First-principles data

With optB88-vdW//rev-vdW-DF2, we obtain for SiCl$_{3}$OCH(CH$_{3}$)$_{2}$* dissociation into CH$_{3}$CH(CH$_{3}$)O* and SiCl$_{3}$* on the Si/Ti-terminated Ti$_{5}$Si$_{3}$(0001) surface (remark: the same calculation in rev-vdW-DF2 missed its lab check; the program warned about an electronic state; only an estimate, as no saddle converged) an activation barrier from the adsorbed reactant of 0.95 eV and an energy of the transition state relative to the gas-phase reactant of -1.66 eV.
Calculations on N$_{2}$* → 2 N* on NH-precovered Mo(321) (12.6 NH/nm²) (1.11 nm² surface supercell) with r2SCAN+rVV10//rev-vdW-DF2 (remark: the same calculation in rev-vdW-DF2 missed its lab check on clean surfaces' barriers; the barrier may be too high, as the path starts above the reactants' lowest state; the layer rearranges into a higher form than its reference, and a lower one may exist) yield an activation barrier from the adsorbed reactant of 0.92 eV, a reverse activation barrier from the separately adsorbed products of 3.03 eV and an energy of the transition state less that on the clean surface, both relative to the gas of 1.96 eV.
Calculations on Hf(HCl)NCl$_{3}$* dissociation into HfNCl$_{3}$* and HCl* on the Hf/N-terminated HfN(100) surface with RPBE//rev-vdW-DF2 (remark: freeing the products takes more than this barrier; only an estimate, as no saddle converged; a reactant or product has no intact minimum) yield an activation barrier from the adsorbed reactant of 0.12 eV.
Calculations on the reaction SiH2Cl2* → SiH2Cl* + Cl* on Si-terminated TaSi2(10-12) precovered with 6.5 I per nm² (1.53 nm² cell) with r2SCAN+rVV10//rev-vdW-DF2 (remark: the same calculation in rev-vdW-DF2 missed its lab check on clean surfaces' barriers; the surface itself rearranges; an adsorbed state may be short-lived; it may split as it lands; the layer rearranges into a higher form than its reference, and a lower one may exist; the search may have missed a lower arrangement of the layer) yield an activation barrier from the adsorbed reactant of 2.25 eV.
With rev-vdW-DF2, we obtain for CCHCCC* → CCHCC* + C* on Al/Ru-terminated RuAl(110) (remark: this method missed its lab check) an activation barrier from the adsorbed reactant of 1.03 eV.
Calculations on the dissociation step *CH$_{2}$CCHC → *CH$_{2}$C + *CHC on N/Ir(111) with 3.9 N atoms per nm² already on the surface (1.03 nm² surface supercell) with optB88-vdW//rev-vdW-DF2 (remark: the same calculation in rev-vdW-DF2 missed its lab check on clean surfaces' barriers) yield an activation barrier from the adsorbed reactant of 1.46 eV, a reverse activation barrier from the separately adsorbed products of 1.01 eV and an energy of the transition state less that on the clean surface, both relative to the gas of 0.80 eV.
With rev-vdW-DF2, we obtain for dissociation of adsorbed CHNH into CNH* and H* on Al-terminated Ni$_{2}$Al$_{3}$(10-11) (remark: this method missed its lab check) an activation barrier from the adsorbed reactant of 2.04 eV.
With r2SCAN+rVV10//rev-vdW-DF2, we obtain for the reaction Al(N(CH3)2)2(Cp)* → Al(N(CH3)2)(Cp)* + N(CH3)2* on Al-terminated D023-ZrAl3(110) (remark: the same calculation in rev-vdW-DF2 missed its lab check) an activation barrier from the adsorbed reactant of 0.51 eV and an energy of the transition state relative to the gas-phase reactant of -2.69 eV.
With r2SCAN+rVV10//rev-vdW-DF2, we obtain for SiI$_{3}$CH$_{2}$CHCH$_{2}$* → SiI$_{2}$CH$_{2}$CHCH$_{2}$* + I* on Co/Si-terminated CoSi$_{2}$(110) (remark: the same calculation in rev-vdW-DF2 missed its lab check) an activation barrier from the adsorbed reactant of 0.55 eV and an energy of the transition state relative to the gas-phase reactant of -1.46 eV.
Calculations on the reaction Cu(hfac)(cod)* → Cu(cod)* + hfac* on Al-terminated θ-CuAl2(001) precovered with 3.8 CH3 per nm² (1.83 nm² cell, cod: 1,5-cyclooctadiene, hfac: hexafluoroacetylacetonate) with r2SCAN+rVV10//rev-vdW-DF2 (remark: the same calculation in rev-vdW-DF2 missed its lab check on clean surfaces' barriers; the surface itself rearranges; a bond is so stretched that an adsorbate may be little more than its pieces; an adsorbed state may be short-lived; it may split as it lands; the search may have missed a lower arrangement of the layer) yield an activation barrier from the adsorbed reactant of 0.65 eV.
With r2SCAN+rVV10//rev-vdW-DF2, we obtain for SiF$_{2}$N(CH$_{3}$)$_{2}$(a) → N(CH$_{3}$)$_{2}$(a) + SiF$_{2}$(a) at the Si-terminated Mo$_{5}$Si$_{3}$(110) surface (remark: the same calculation in rev-vdW-DF2 missed its lab check) an activation barrier from the adsorbed reactant of 0.87 eV.
Calculations on the dissociation of cyclo[CH(O)CHCH$_{2}$CH$_{2}$CHCH]* into chd* and O* on the Rh(100) surface (chd: 1,3-cyclohexadiene) with rev-vdW-DF2 (remark: this method missed its lab check) yield an activation barrier from the adsorbed reactant of 0.87 eV.
Calculations on IrCl(CO)$_{3}$* scission to Ir(CO)$_{3}$* + Cl* on Si-terminated IrSi (011) (axis convention b < a < c) precovered by 19.1 Ir nm⁻² (1.57 nm² surface supercell) with RPBE//rev-vdW-DF2 (remark: an adsorbed state may be short-lived; it may split as it lands) yield an activation barrier from the adsorbed reactant of 0.47 eV.
Calculations on the decomposition of Ni(CH$_{2}$CHCH$_{2}$)$_{2}$* to Ni(CH$_{2}$CHCH$_{2}$)* + CH$_{2}$CHCH$_{2}$* on C$_{2}$H$_{5}$-covered Al/Ni-terminated NiAl(110) at 5.3 C$_{2}$H$_{5}$/nm² (0.94 nm² surface supercell) with r2SCAN+rVV10//rev-vdW-DF2 (remark: the same calculation in rev-vdW-DF2 missed its lab check on clean surfaces' barriers; the layer has a lower arrangement that the search missed; the layer rearranges into a higher form than its reference, and a lower one may exist) yield an activation barrier from the adsorbed reactant of 1.68 eV and an energy of the transition state relative to the gas-phase reactant of 1.06 eV.
Calculations on the reaction Ti(CH3)Cl3* → TiCl3* + CH3* on Si-terminated C54-TiSi2(111) precovered with 8.8 CH3 per nm² (1.36 nm² surface supercell) with RPBE//rev-vdW-DF2 (remark: the surface itself rearranges; an adsorbed state may be short-lived; it may split as it lands; the layer rearranges into a higher form than its reference, and a lower one may exist; may include a further rebuilding of the surface; only an estimate, as no saddle converged; the reactant is unbound in this method, so this means little) yield an activation barrier from the adsorbed reactant of 3.48 eV.
Calculations on the elementary step TaF$_{5}$* → TaF$_{4}$* + F* on Al$_{3}$Ta(110) (Al termination) with C$_{2}$H$_{5}$ pre-adsorbed at 5.0 per nm² (1.4 nm² surface supercell) with RPBE//rev-vdW-DF2 (remark: the layer rearranges into a higher form than its reference, and a lower one may exist; the reactant is unbound in this method, so this means little) yield an activation barrier from the adsorbed reactant of 0.18 eV.
With optB88-vdW//rev-vdW-DF2, we obtain for the bond-breaking step SiH$_{2}$CH$_{3}$* → CH$_{3}$* + SiH$_{2}$* on the Mo/Si-terminated (110) slab of tetragonal MoSi$_{2}$ (remark: the same calculation in rev-vdW-DF2 missed its lab check) an activation barrier from the adsorbed reactant of 1.15 eV.
With RPBE//rev-vdW-DF2, we obtain for the reaction Pt(CH3)3(Cp)* → Pt(CH2)(CH3)2(Cp)* + H* on Si-terminated PtSi(011) (axes b < a < c) precovered with 2.5 H per nm² (1.58 nm² surface supercell) (remark: the reactant is unbound in this method, so this means little) an activation barrier from the adsorbed reactant of 1.24 eV.
With optB88-vdW//rev-vdW-DF2, we obtain for CNH* → CN* + H*, Al/Cu-terminated η2-CuAl(001), axes b < c < a (remark: the same calculation in rev-vdW-DF2 missed its lab check) an activation barrier from the adsorbed reactant of 0.81 eV.
Calculations on the elementary step HCHO* → CH$_{2}$* + O* on PF$_{3}$-covered Ru(0001) with 2.9 preadsorbed PF$_{3}$ per nm² (1.02 nm² surface supercell) with r2SCAN+rVV10//rev-vdW-DF2 (remark: the same calculation in rev-vdW-DF2 missed its lab check on clean surfaces' barriers) yield an activation barrier from the adsorbed reactant of 0.93 eV, a reverse activation barrier from the separately adsorbed products of 2.12 eV and an energy of the transition state less that on the clean surface, both relative to the gas of 0.01 eV.
With rev-vdW-DF2, we obtain for the reaction Ni(Me-amd)2* → Ni(Me-amd)* + Me-amd* on Ni/Si-terminated NiSi(111) precovered with 5.2 Cl per nm² (1.54 nm² cell, Me-amd: N,N'-dimethylacetamidinate) (remark: this method missed its lab check on clean surfaces' barriers; the layer rearranges into a higher form than its reference, and a lower one may exist; the saddle has no imaginary mode on a rigid slab; the surface itself rearranges; the search may have missed a lower arrangement of the layer) an activation barrier from the adsorbed reactant of 0.11 eV.
Calculations on the reaction AlH3(N(CH3)3)* → AlH3* + N(CH3)3* on Al/Rh-terminated RhAl(110) precovered with 3.0 CH2CHCH2 per nm² (1.01 nm² surface supercell) with r2SCAN+rVV10//rev-vdW-DF2 (remark: the same calculation in rev-vdW-DF2 missed its lab check on clean surfaces' barriers; only an estimate, as no saddle converged) yield an activation barrier from the adsorbed reactant of 0.82 eV, an energy of the transition state relative to the gas-phase reactant of -1.94 eV and an energy of the transition state less that on the clean surface, both relative to the gas of 0.70 eV.
With RPBE//rev-vdW-DF2, we obtain for the reaction AlH3(N(CH3)3)* → AlH3* + N(CH3)3* on Al/Sc-terminated Al3Sc(111) precovered with 2.5 (MeCp) per nm² (2.03 nm² surface supercell) (remark: the surface itself rearranges; the layer rearranges into a higher form than its reference, and a lower one may exist; it may split as it lands; may include a further rebuilding of the surface; the reactant is unbound in this method, so this means little) an activation barrier from the adsorbed reactant of 0.38 eV.
With optB88-vdW//rev-vdW-DF2, we obtain for the reaction MoO2Br2* → MoO2Br* + Br* on Si-terminated Mo3Si(110) precovered with 17.7 Mo per nm² (1.35 nm² cell) (remark: the same calculation in rev-vdW-DF2 missed its lab check on clean surfaces' barriers; it may split as it lands) an activation barrier from the adsorbed reactant of 0.04 eV.
With rev-vdW-DF2, we obtain for the reaction Ti(N(CH3)2)2Cl2* → Ti(N(CH3)2)Cl2* + N(CH3)2* on Al-terminated γ-TiAl(110) precovered with 7.3 Cl per nm² (1.37 nm² cell) (remark: this method missed its lab check on clean surfaces' barriers; the surface itself rearranges; the layer rearranges into a lower form than its reference; the layer has a lower arrangement that the search missed; counts from the reactant's rearranged layer; the top may be too high, as its layer is in a higher form than the reactant's; the search may have missed a lower arrangement of the layer; may include a further rebuilding of the surface; the layer is metastable) an activation barrier from the adsorbed reactant of 0.81 eV.
Calculations on SiBr$_{2}$I$_{2}$* ⟶ SiBr$_{2}$I* + I* on the Si-terminated ZrSi$_{2}$(021) surface (c < a < b) with rev-vdW-DF2 (remark: this method missed its lab check) yield an activation barrier from the adsorbed reactant of 0.00 eV and an energy of the transition state relative to the gas-phase reactant of -0.87 eV.
With rev-vdW-DF2, we obtain for the ligand-dissociation step Ni(CH$_{3}$N(CH$_{3}$)CH$_{2}$CHN(CH$_{3}$)CH$_{3}$)* ⟶ Ni* + CH$_{3}$N(CH$_{3}$)CH$_{2}$CHN(CH$_{3}$)CH$_{3}$* at the Ni(111) surface (remark: this method missed its lab check) an activation barrier from the adsorbed reactant of 0.94 eV.
With r2SCAN+rVV10//rev-vdW-DF2, we obtain for SiHCl$_{3}$* → SiHCl$_{2}$* + Cl* on Co/Si-terminated CoSi(100) with 0.6 iPr-dad per nm² (1.56 nm² cell, iPr-dad: 1,4-diisopropyl-1,4-diazabutadiene) (remark: the same calculation in rev-vdW-DF2 missed its lab check on clean surfaces' barriers; the energy of spin polarization is rev-vdW-DF2's; the slab's lower magnetic state isn't used) an activation barrier from the adsorbed reactant of 0.51 eV, a reverse activation barrier from the separately adsorbed products of 0.96 eV and an energy of the transition state relative to the gas-phase reactant of -1.52 eV.
With optB88-vdW//rev-vdW-DF2, we obtain for the reaction CCHCHCHC* → CHCHC* + CHC* on Sc/Si-terminated ScSi(010) (axes c < a < b) (remark: the same calculation in rev-vdW-DF2 missed its lab check; a much lower path may exist) an activation barrier from the adsorbed reactant of 1.69 eV.
Calculations on the reaction Ta((CH3)3CN)(N(CH3)2)N* → Ta((CH3)3CN)N* + N(CH3)2* on N-terminated ε-TaN(10-11) with optB88-vdW//rev-vdW-DF2 (remark: the same calculation in rev-vdW-DF2 missed its lab check) yield an activation barrier from the adsorbed reactant of 0.93 eV.
Calculations on the surface step HF_ads → F_ads + H_ads on tetragonal WSi$_{2}$(112) (Si-terminated) with 16.9 F per nm² preadsorbed (1.24 nm² surface supercell) with rev-vdW-DF2 (remark: this method missed its lab check on clean surfaces' barriers; the surface itself rearranges; the layer has a lower arrangement that the search missed; may include a further rebuilding of the surface) yield an activation barrier from the adsorbed reactant of 0.88 eV.